First-principles data

formula; system; functional; remark; result
a Si dangling bond (backed by three C) near the interface of SiO2 on the polar faces of 4H-SiC (model 3); 0.6 Å into the 4H-SiC from interface 1, the Si face, (0001), of 4H-SiC against SiO2, total charge 0, reaction: Si-H → bare Si + H in a nearby bond; HISS + transition-state theory with a kT/h prefactor; "one path at one site in one model; the bonds that change differ from those named; the same calculation in HSE06 missed its lab check"; "log10(k_f/s⁻¹) with zero-point energy correction at 125 °C -44.0; log10(k_f/s⁻¹) with zero-point energy correction at 400 °C -20.5; base-10 logarithm of the reverse rate constant (s⁻¹) including zero-point energy at 125 °C 9.8; base-10 logarithm of the reverse rate constant (s⁻¹) including zero-point energy at 400 °C 11.3"
a Si dangling bond (backed by two N and one O) near the interface of Si4O5N2 on Si(001); 1.9 Å into the amorphous Si4O5N2 from interface 1, total charge 0, reaction: Si• + H2 → Si-H + H; LC-ωPBE + transition-state theory with a kT/h prefactor; "one path at one site in one model; not checked against measurements"; "log10(k_f/s⁻¹) with zero-point energy correction at 125 °C 6.0; log10(k_f/s⁻¹) with zero-point energy correction at 400 °C 9.1; base-10 logarithm of the reverse rate constant (s⁻¹) including zero-point energy at 125 °C 9.9; base-10 logarithm of the reverse rate constant (s⁻¹) including zero-point energy at 400 °C 11.4"
an N dangling bond (backed by two Si) near the interface of Si3N4 on the polar faces of Al0.25Ga0.75N; 2.4 Å into the amorphous Si3N4 from interface 2, the N face, (000-1), of Al0.25Ga0.75N against Si3N4, total charge 0, reaction: N• + H2 → N-H + H; HISS + transition-state theory with a kT/h prefactor; "one path at one site in one model; the released atom ends up bonded, not free; not checked against measurements"; "log10(k_f/s⁻¹) with zero-point energy correction at 125 °C 1.5; log10(k_f/s⁻¹) with zero-point energy correction at 400 °C 6.4"
regular O atom near the interface of amorphous Al2O3 on ZnO(11-20); 5.3 Å into the amorphous Al2O3 from interface 1, total charge +1, reaction: O-H → H on another O, sought towards the channel's middle; HISS + transition-state theory with a kT/h prefactor; "one path at one site in one model; not checked against measurements"; "log10(k_f/s⁻¹) with zero-point energy correction at 125 °C 0.8; log10(k_f/s⁻¹) with zero-point energy correction at 400 °C 6.0; base-10 logarithm of the reverse rate constant (s⁻¹) including zero-point energy at 125 °C 0.5; base-10 logarithm of the reverse rate constant (s⁻¹) including zero-point energy at 400 °C 5.8"
regular O site near the interface between amorphous InGaZnO4 and amorphous SiO2 on top of it, model 2; 2.3 Å into the amorphous InGaZnO4 from interface 1, total charge +1, reaction: O-H → H on another O, sought towards the channel's middle; HSE06 + transition-state theory with a kT/h prefactor; "one path at one site in one model; not checked against measurements"; "log10(k_f/s⁻¹) with zero-point energy correction at 125 °C -2.7; log10(k_f/s⁻¹) with zero-point energy correction at 400 °C 3.9; base-10 logarithm of the reverse rate constant (s⁻¹) including zero-point energy at 125 °C 6.4; base-10 logarithm of the reverse rate constant (s⁻¹) including zero-point energy at 400 °C 9.3"
dangling bond on a silicon atom with two Si and one O nearest neighbors, in the vicinity of the HfSiO4/Si(001) interface; 0.6 Å into the Si from interface 2, the lower (001) face of Si against HfSiO4, total charge +1, reaction: Si-H + H on an anion → bare Si + H2; HSE06 + transition-state theory with a kT/h prefactor; "one path at one site in one model; the reactants have a lower arrangement; this method missed its lab check"; "log10(k_f/s⁻¹) with zero-point energy correction at 125 °C 4.8; log10(k_f/s⁻¹) with zero-point energy correction at 400 °C 8.3"
a Si dangling bond (backed by two Ge and one Si) near the interface of HfO2/SiO2 on Si0.75Ge0.25(001) strained to Si; 0.6 Å into the Si0.75Ge0.25 from interface 4, the lower (001) face of Si0.75Ge0.25 against SiO2, total charge 0, reaction: Si-H → bare Si + H in a nearby bond; HSE06 + transition-state theory with a kT/h prefactor; "one path at one site in one model; this method missed its lab check"; "log10(k_f/s⁻¹) with zero-point energy correction at 125 °C -18.6; log10(k_f/s⁻¹) with zero-point energy correction at 400 °C -5.5; base-10 logarithm of the reverse rate constant (s⁻¹) including zero-point energy at 125 °C 3.2; base-10 logarithm of the reverse rate constant (s⁻¹) including zero-point energy at 400 °C 7.4"
regular Hf–O bond near the interface between amorphous InGaZn4O7 and amorphous HfO2 on top of it; 1.7 Å into the amorphous HfO2 from interface 2, total charge 0, reaction: among the atoms of Hf-O + HF, a step that breaks In-F, Zn-F, Hf-O, Hf-O and O-H and forms Zn-O, O-H, Hf-F and Hf-F; r2SCAN+rVV10 + transition-state theory with a kT/h prefactor; "one path at one site in one model; a more direct path may be much lower; may include a change elsewhere in the stack; not checked against measurements"; "log10(k_f/s⁻¹) with zero-point energy correction at 125 °C -11.4; log10(k_f/s⁻¹) with zero-point energy correction at 400 °C -1.2; base-10 logarithm of the reverse rate constant (s⁻¹) including zero-point energy at 125 °C 1.0; base-10 logarithm of the reverse rate constant (s⁻¹) including zero-point energy at 400 °C 6.1"
a Ge dangling bond (backed by two Ge and one O) near the interface of GeO2 on Ge(001); 0.9 Å into the Ge from interface 1, total charge +1, reaction: Ge-H + H in a bond of the channel → bare Ge + H2; HISS + transition-state theory with a kT/h prefactor; "one path at one site in one model; more than one step, with one saddle converged; not checked against measurements"; "log10(k_f/s⁻¹) with zero-point energy correction at 125 °C -4.0; log10(k_f/s⁻¹) with zero-point energy correction at 400 °C 3.1; base-10 logarithm of the reverse rate constant (s⁻¹) including zero-point energy at 125 °C -2.7; base-10 logarithm of the reverse rate constant (s⁻¹) including zero-point energy at 400 °C 3.9"
V_O near the orthorhombic HfO2(100)/amorphous SiO2 interface; 0.7 Å into the orthorhombic HfO2 from interface 1, total charge +1, reaction: H in the O vacancy → the vacancy + H on a nearby anion; HISS + transition-state theory with a kT/h prefactor; "one path at one site in one model; not checked against measurements"; "log10(k_f/s⁻¹) with zero-point energy correction at 125 °C -28.8; log10(k_f/s⁻¹) with zero-point energy correction at 400 °C -11.5; base-10 logarithm of the reverse rate constant (s⁻¹) including zero-point energy at 125 °C 8.2; base-10 logarithm of the reverse rate constant (s⁻¹) including zero-point energy at 400 °C 10.4"
a Ga dangling bond (backed by three N) near the interface of SiO2 on the polar faces of Al0.25Ga0.75N; 0.6 Å into the Al0.25Ga0.75N from interface 1, the metal face, (0001), of Al0.25Ga0.75N against SiO2, total charge 0, reaction: Ga• + H2 → Ga-H + H; r2SCAN + transition-state theory with a kT/h prefactor; "one path at one site in one model; the H2 is bound to the site; the released atom ends up bonded, not free; not checked against measurements"; "log10(k_f/s⁻¹) with zero-point energy correction at 125 °C -0.6; log10(k_f/s⁻¹) with zero-point energy correction at 400 °C 5.1; base-10 logarithm of the reverse rate constant (s⁻¹) including zero-point energy at 125 °C 2.2; base-10 logarithm of the reverse rate constant (s⁻¹) including zero-point energy at 400 °C 6.8"
SiO2 on Si0.75Ge0.25(001) with the in-plane lattice parameter of the Si0.75Ge0.25 fixed to that of Si; Si dangling bond (backed by two Si and one Ge, a centre of the Pb family) near the interface, 0.9 Å into the Si0.75Ge0.25 from interface 1, total charge 0, reaction: Si-H + H′2 → Si-H′ + HH′; r2SCAN+rVV10 + transition-state theory with a kT/h prefactor; "one path at one site in one model; the same calculation in HSE06 missed its lab check"; "log10(k_f/s⁻¹) with zero-point energy correction at 125 °C -18.1; log10(k_f/s⁻¹) with zero-point energy correction at 400 °C -5.2; base-10 logarithm of the reverse rate constant (s⁻¹) including zero-point energy at 125 °C -16.9; base-10 logarithm of the reverse rate constant (s⁻¹) including zero-point energy at 400 °C -4.5"